First-principles data

PET-MAD-S 1.6 (machine-learned potential) run on rhombohedral LaScSe₂ in R3̄m, (112̄0) slab, film thickness 4.0 Å finished: surface energy = 0.88 J/m2
HSE06 run on rhombohedral Ni₆Zn₈Ga in R3̄, (101̄1) slab, film thickness 11.1 Å (remark: doubtful: it includes the strain energy of another functional's geometry) finished: surface energy = 1.38 J/m2
PBEsol run on cubic LiLuNiGe in F4̄3m, (110) slab, film thickness 6.5 Å finished: surface energy = 1.13 J/m2
HSE06 run on Na2ScO6I in R-3, (11-20) surface, 5.5 Å film finished: surface energy = 1.18 J/m2
r2SCAN+SOC run on Nb4VRu in P4/mmm, (101) surface, 9.0 Å film finished: surface energy = 2.71 J/m2
r2SCAN+SOC run on tetragonal Ir₂AuZn₃ in P4/mmm, (110) slab, film thickness 6.5 Å (remark: doubtful: it includes the strain energy of another functional's geometry) finished: surface energy = 1.59 J/m2
rVV10 run on orthorhombic silver selenide in Pnma, (010) slab, film thickness 9.6 Å (remark: doubtful: it includes the strain energy of another functional's geometry) finished: surface energy = 0.41 J/m2
EAM (force field) run on rhombohedral Co₄Pt₂Cu in R3̄m, (112̄0) slab, film thickness 6.5 Å finished: surface energy = 2.41 J/m2
mBEEF run on orthorhombic Zr₃S in Cmcm, (010) slab, film thickness 5.0 Å (remark: doubtful: it includes the strain energy of another functional's geometry) finished: surface energy = 1.71 J/m2
LDA run on hexagonal Sc₄GaC₂Sb in P6̄m2, (112̄0) slab, film thickness 5.0 Å (remark: doubtful: it includes the strain energy of another functional's geometry) finished: surface energy = 1.71 J/m2
HSE06 run on cubic FrK₂As in Fm3̄m, (110) slab, film thickness 11.7 Å (remark: doubtful: it includes the strain energy of another functional's geometry) finished: surface energy = 0.21 J/m2
r2SCAN+D3(BJ) run on Cd5Se4Te in I-4, (100) surface, 19.5 Å film finished: surface energy = 0.75 J/m2
r²SCAN run on ZrAgAl in Cmcm, (110) surface, 9.1 Å film finished: surface energy = 1.76 J/m2
PBEsol run on YCo2Ga2 in P4/nmm, (100) surface, 4.0 Å film finished: surface energy = 1.45 J/m2
PET-MAD-S 1.6 (machine-learned potential) run on tetragonal SrRhGa in P4/nmm, (100) slab, film thickness 13.1 Å finished: surface energy = 0.97 J/m2
BLYP run on tetragonal IrCoGe₄ in P4/mmm, (101) slab, film thickness 13.3 Å (remark: doubtful: it includes the strain energy of another functional's geometry) finished: surface energy = 0.41 J/m2
HSE06 run on tetragonal MgScNi in P4/mmm, (110) slab, film thickness 9.0 Å (remark: doubtful: it includes the strain energy of another functional's geometry) finished: surface energy = 1.17 J/m2
PET-OMat-S (machine-learned potential) run on tetragonal ordered PbS₀.₅Se₀.₅ in P4/nmm, (100) slab, film thickness 13.0 Å finished: surface energy = 0.25 J/m2
HSE06 run on tetragonal CaCuBi in P4/nmm, (001) slab, film thickness 13.8 Å (remark: doubtful: it includes the strain energy of another functional's geometry) finished: surface energy = 0.36 J/m2
GAM run on boron oxide-II, (010) slab, film thickness 6.9 Å (remark: doubtful: it includes the strain energy of another functional's geometry) finished: surface energy = 0.32 J/m2 [experiment: B2O3 (phase not stated): mean surface energy 0.096 J/m² (solid)]
HISS run on monoclinic Hf₈C₂N₃ in C2/m, (110) slab, film thickness 11.0 Å (remark: doubtful: it includes the strain energy of another functional's geometry) finished: surface energy = 2.40 J/m2
PBEsol run on trigonal PbAl₂ZrO₆ in P3̄m1, (112̄0) slab, film thickness 3.4 Å finished: surface energy = 0.43 J/m2
HSE06 run on Cd4ZnS5 in Imm2, (100) surface, 6.1 Å film finished: surface energy = 0.43 J/m2
r²SCAN run on monoclinic Ti₃Mo₅ in C2/m, (010) slab, film thickness 11.2 Å finished: surface energy = 2.51 J/m2